DFT results

1. MoCoNi₂ (space group I4/mmm, no. 139): EAM (force field) atomic volume 12.0 Å³/atom